First-principles data

DFT-r2SCAN run on polar orthorhombic (Pca21) HfO2 with Ti on 12.5% of the cation sites, stress-free, one quasi-random Hf28Ti4O64 cell, uniform polarization reversal with the polar and spacer layers swapping roles (remark: the same calculation in r2SCAN+rVV10 missed its lab check; real films switch at far lower fields) finished: intrinsic coercive field from the path's steepest slope (forward) = 15.1 MV/cm, intrinsic coercive field from the path's steepest slope (backward) = 17.2 MV/cm
DFT-PBEsol run on Mo in Im-3m, Ta on Mo's site at the 1/2⟨111⟩ edge dislocation, Burgers vector 1/2⟨111⟩, line along ⟨112⟩, glide plane (110), one defect per 7.7 Å of line (remark: the same calculation in r2SCAN missed its lab check in other metals) finished: binding energy to the dislocation (positive if they attract) = 0.23 eV
DFT-r2SCAN run on amorphous indium gallium zinc oxide with an atomic ratio of In:Ga:Zn = 3:1:1, Ga atom (bonded to 5 O; 3.74 Å from the defect) at interstitial H (charge -1; as H on metal; nearest metals In at 1.9 Å, In at 1.9 Å, Ga at 2.7 Å, Zn at 3.0 Å and Zn at 3.0 Å) (remark: not checked against measurements; a learned potential made the glass; usually not the lowest form at this charge; includes a lasting rearrangement of the glass; without the cell's charged background, about 0.2 eV higher per unit of positive charge; with the core hole its sign may differ) finished: initial-state Ga 1s binding-energy shift (relative to its element's mean in the defect-free film) = -0.20 eV, initial-state Ga 1s binding-energy shift (relative to the same atom without the defect) = 0.04 eV
DD-PBE0 run on Cl_O defect in melt-quenched amorphous InGaZnO4 (quench rate: 270 K/ps), O site originally coordinated by two Ga at 1.82 and 1.84 Å and one In at 2.31 Å (remark: a learned potential made the glass; not checked against measurements; one site in one model; may include the glass's own relaxation; includes a lasting rearrangement of the glass) finished: transition level below conduction band (+1/-1) = 0.20 eV
transition-state theory on optB88-vdW//r2SCAN+rVV10 (no better than guessing on published processes) run on bare Mo(110) vs. a-HfO2 (6.7 OH/nm²), initial uptake of Mo(C6H6)2 with no inhibitor, P_prec = 10 Pa (remark: r2SCAN+rVV10 missed its lab check on sticking probabilities; first steps on ideal surfaces, not a film's selectivity; one patch of a glass that a learned potential made; this approach missed its lab check on selectivity; uptake on HfO2 is rough; uptake on Mo(110) may be too high) finished: log10 of the uptake rate on Mo(110) over that on HfO2 (250 °C) = 8.3, log10 of the uptake rate on Mo(110) over that on HfO2 (350 °C) = 7.5
r2SCAN+rVV10 run on isolated Mo adatom on a pseudomorphic Ir monolayer on Ru(0001) (remark: not checked against measurements; the added element's arrangement is assumed) finished: hopping diffusion barrier in the easiest direction = 0.612 eV
r2SCAN-D4//ωB97X-D3(BJ) run on gaseous Ti(NMe2), name: (dimethylamido)titanium (remark: not checked against measurements) finished: anion vertical detachment energy = 0.51 eV
PBEsol ΔSCF on r2SCAN+rVV10 geometries run on α-cristobalite SiO2(101) surface with 4.9 single silanol groups per nm², C atom (in C4H12NOSi; bonded to 3 H and Si) of the adsorbed product of the step O-SiMe2(NMe2)* + N2O → O-SiMe(NMe2)(OMe)* + N2 (earlier: SiMe2(NMe2)2 binds at O-H and loses NMe2 as HNMe2), surface coverage 0.61 nm⁻² (remark: not checked against measurements; the product may have lower forms) finished: core-level C 1s binding-energy shift (relative to C bonded to 3 H and Si in gaseous SiMe2(NMe2)2) = 0.78 eV
DFT (LDA) run on polar orthorhombic (Pca21) HfO2 with N on 6.25% of the anion sites and compensating vacancies on 3.12% of the O sites, stress-free, Hf32O58N4 cell, single domain, axis 1 the long one and 3 along the polarization as counted from fluorite (remark: not checked against measurements) finished: piezoelectric constant e33 = -0.30 C/m², piezoelectric constant e31 = 0.36 C/m², piezoelectric constant e32 = -0.82 C/m², piezoelectric constant e15 = 0.02 C/m², piezoelectric constant e24 = 1.12 C/m²
PBE0-D3(BJ)//ωB97X-D3(BJ) run on gaseous SnCl2(OMe2), name: dichloro(dimethyl ether)tin (remark: not checked against measurements) finished: vertical ionization energy = 9.12 eV, adiabatic ionization energy = 8.64 eV, adiabatic electron affinity (the anion is in loosely held pieces) = 1.17 eV, anion vertical detachment energy (the anion is in loosely held pieces) = 1.93 eV
rev-vdW-DF2//r2SCAN+rVV10 run on Cl-covered monoclinic HfO2(-111), 9.2 Cl atoms/nm², reaction Hf* + 4 Cl* + 2 HI(g) → Hf vacancy + HfCl2I2(g) + 2 HCl(g) at a top Hf atom (originally bonded to 4 O and 3 Cl), 1.31 nm² supercell (remark: r2SCAN+rVV10 missed its lab check on which materials etch; includes the strain of a crowded layer; may include a rearrangement of the surface) finished: overall reaction energy per atom removed = 1.09 eV
optB88-vdW//rev-vdW-DF2 run on NHNH* dissociation to NHN* + H* on the TiN(100) surface exposing both N and Ti (remark: the same calculation in rev-vdW-DF2 missed its lab check) finished: activation barrier from the adsorbed reactant = 1.57 eV, energy of the transition state relative to the gas-phase reactant = -0.54 eV
r2SCAN+rVV10 run on AlMe3 adsorbed on bare Si(111), with adatoms and rest atoms (2×2), coverage 0.65 per nm², reacted: split into AlC2H6 (on Si) and CH3 (on Si), 1 Al-C bond opened (remark: this method missed its lab check; counts from the monomer, though the vapour can be largely dimers; other products may be lower) finished: reactive adsorption energy from the gas (negative if exothermic) = -2.50 eV
transition-state theory on PBEsol with r2SCAN+rVV10's prefactor run on Fe adatom on Cu(111) (remark: the same calculation in r2SCAN+rVV10 missed its lab check on barriers; only a scale, as the barrier is under 3 kT) finished: rate per path of hopping in the easiest direction (25 °C) = 3.5e+11 s⁻¹, rate per path of hopping in the easiest direction (100 °C) = 5e+11 s⁻¹, rate per path of hopping in the easiest direction (250 °C) = 7.6e+11 s⁻¹, rate per path of hopping in the easiest direction (400 °C) = 9.6e+11 s⁻¹
HSE06 on r2SCAN+rVV10 geometries run on polar orthorhombic (Pca21) HfO2 with Sc on 12.5% of the cation sites and compensating vacancies on 3.12% of the O sites, σ = 0, Hf28Sc4O62 SQS (one configuration), homogeneous P reversal through Pbcm, O anions traversing the metal planes (remark: not checked against measurements) finished: switching barrier = 185.7 meV per formula unit
detailed balance with unit sticking on RPBE//rev-vdW-DF2 run on Al(C2H5)Cl2(ads) on IrAl(110) with Al/Ir termination (remark: the same calculation in rev-vdW-DF2 missed its lab check on binding energies) finished: log10 of the desorption rate constant in s⁻¹ (200 °C) = 8.9, log10 of the desorption rate constant in s⁻¹ (300 °C) = 10.4, log10 of the desorption rate constant in s⁻¹ (400 °C) = 11.5